hexagonal Ge in P6₃/mmc, hexagonal-diamond structure, in tension along [10-10], other stresses relaxed by r²SCAN -> small-strain Young's modulus 140 GPa
SrTiO₃ (amorphous), reaction Sr-O + HCl → Sr-Cl + H-O of one molecule with one Sr-O bond, for cleavage of one typical Sr–O bond of length 2.5 Å, Sr center bound to 8 O, departing O bound to 1 Ti and 3 Sr, angles at O of 94°, 106° and 114° to the bond by PBE0-D3(BJ) on r²SCAN+rVV10 geometries (remark: a learned potential made the glass) -> calculated band gap Eg at Γ of the pristine host (no molecule present) 5.65 eV
α-Al₂O₃ (0001), clean surface, reaction AlCl3(NMe3)* + NMe3(g) → AlCl3(NMe3)2* at a top Al atom (originally bonded to 3 O), lateral cell area of 1.37 nm² by ωB97M-V//r²SCAN+rVV10 (remark: not checked against measurements; a state may be metastable) -> ligand uptake energy (negative = exothermic) -0.33 eV
adsorbed CH₃Cl on the Mo–Si-terminated t-MoSi₂(110) surface (t = tetragonal) by detailed balance with unit sticking on rev-vdW-DF2 (remark: this method missed its lab check on binding energies) -> log10(kd/s⁻¹) for desorption at 200 °C 8.0, log10(kd/s⁻¹) for desorption at 300 °C 9.2, log10(kd/s⁻¹) for desorption at 400 °C 10.0
CaF2 in Fm-3m, interstitial H, net spin 0 μB at charge +1 and 1 μB at charge 0 by HISS (remark: one charge is never the lowest (negative U); such values missed their lab check) -> E_abs for electron photoemission to the conduction band from q = 0 (vertical) 9.95 eV, Eem for hole capture at q = 0 (vertical, if radiative) 0.65 eV
amorphous oxide with a metal composition of In:Ga:Zn = 2:1:1, O atom (neighbours Ga at 1.87 Å (which has 5 O), In at 2.08 Å (4 O), In at 2.21 Å (5 O); 1.61 Å from the defect) at an O vacancy (charge +2; the missing O was bonded to 2 In, 1 Ga and 1 Zn; nearest metals In at 2.1 Å, Ga at 2.4 Å, In at 2.7 Å, Zn at 2.7 Å and In at 3.5 Å) by HSE06 ΔSCF on r²SCAN geometries (remark: not checked against measurements; a learned potential made the glass; without the cell's charged background, about 0.2 eV higher per unit of positive charge) -> core-electron binding energy shift ΔCEBE of O 1s from the O mean in the defect-free film 0.65 eV
gaseous Ta(NH2)Br4 by ωB97X-D3(BJ) -> μ 2.25 D
indium gallium oxide (amorphous, 1 In per 5 Ga), O atom (bonded to 3 Ga; 3.00 Å from the defect) at interstitial H (charge -1; as a hydroxyl; nearest metals Ga at 2.6 Å, In at 2.7 Å, Ga at 2.8 Å, Ga at 2.9 Å and Ga at 3.2 Å) by HSE06 on r²SCAN geometries (remark: such values missed their lab check; a learned potential made the glass; metals trap two of the electrons, and in HSE06 such forms are almost never as stable as charge +1; includes a lasting rearrangement of the glass) -> ¹⁷O QCC (C_Q) 4.99 MHz
baddeleyite-type HfO₂, complex formed by a C atom occupying an O lattice site and an In atom occupying a Hf lattice site, global-minimum configuration found for each charge state by DD-r²SCAN (remark: not checked against measurements) -> defect relaxation volume for q = 0 8.0 Å^3
hydroxylated monoclinic ZrO2(-111), with 4.5 bridging OH per nm², C atom (in C7H11NZr; bonded to 3 H and N; one of 2 alike) of the adsorbed product of the step O-H* + O-Zr(C5H5)(NMe2)2* → (O)2Zr(C5H5)(NMe2)* + HNMe2 (earlier: ZrCp(NMe2)3 binds at O-H and loses NMe2 as HNMe2), coverage 0.75 per nm² by r²SCAN ΔSCF on r²SCAN+rVV10 geometries (remark: its lab check passed, but had no case like this; the product may have lower forms) -> binding energy Eb of the carbon 1s level with respect to the vacuum level of the surface without adsorbates (calibrated to one measured line) 289.91 eV
amorphous In-Ga-Zn oxide (In:Ga:Zn = 2:3:1), Zn atom (bonded to 4 O; to 5 O without the defect; 2.63 Å from the defect) at an O vacancy with one H 3.9 Å away (charge -1; as H on metal; the missing O was bonded to 1 In, 2 Ga and 1 Zn; the metals nearest to the vacant site are Zn at 1.5 Å, Ga at 1.8 Å, Ga at 2.1 Å, Zn at 2.6 Å and In at 3.6 Å) by HSE06 on r²SCAN geometries (remark: such values missed their lab check; a learned potential made the glass; metals trap two of the electrons, and in HSE06 such forms are almost never as stable as charge +1) -> ⁶⁷Zn quadrupolar coupling constant C_Q 35.2 MHz
gas-phase reaction Al(CH3)3 + SiH3NHSiH3 → Al(N(SiH3)2)(CH3)2 + CH4, second reactant: a molecular model of an imide bridge; surface modeled: silicon nitride by ωB97X-D3(BJ) -> entropy change of the reaction at 298 K and 1 bar -44.4 J/(mol K)
cubic Rh-Al compound RhAl in Pm-3m, Zn atom occupying a Rh lattice site by PBEsol on r²SCAN geometries (remark: not checked against measurements) -> dissolution energy of Zn with elemental bulk Zn and Rh as reference states 2.67 eV
amorphous HfO2 on amorphous In3GaZn2O8, Zn atom (bonded to 4 O at 1.86 to 2.02 Å; 2.0 Å from the defect's centre; 1.9 Å into the amorphous In3GaZn2O8 from the interface) at N on O's site with added H (charge +5; spin moment 1 μB; 1.8 Å into the amorphous In3GaZn2O8 from the interface) in a stack by r²SCAN ΔSCF on HSE06 geometries (remark: atoms' shifts narrowly missed their lab check; one small model of the interface; the mean of any spin-split line; includes a wider rearrangement of the stack; atoms move off their sites) -> Zn 2p core-level shift (CLS) referenced to the same atom in the defect-free cell 1.18 eV
shorted metal-ferroelectric-metal structure of Pca2_1 ZrO₂(001) with W(110) as top and bottom electrodes, 8 cation planes thick, bcc W strained to fit the film, abrupt single-domain model, polarization counted from cubic fluorite, with 1/2 O removed and 1/2 N added for each outermost cation at its top interface, at the bottom electrode by RPBE on r²SCAN+rVV10 geometries (remark: the same calculation in r2SCAN+rVV10 missed its lab check; includes any change in the interface's bonding) -> change in electron Schottky barrier height on polarization reversal (P away from minus toward the electrode) -0.35 eV
reaction Ir(C2H4)2(acac)* → Ir(C2H4)(acac)* + C2H4* on Ir(211) precovered with 7.7 NH per nm², 1.82 nm² cell, acac: acetylacetonate by harmonic transition-state theory on optB88-vdW//rev-vdW-DF2 (remark: the same calculation in rev-vdW-DF2 missed its lab check on clean surfaces' barriers; the barrier may be far too high, as the path may not begin at the reactant's lowest pose; any barrier to entering the layer is left out; may be too fast, as any rise to the separated fragments isn't counted) -> log10 of the reactive uptake coefficient at 300 °C, excluding site blocking by the layer 0.0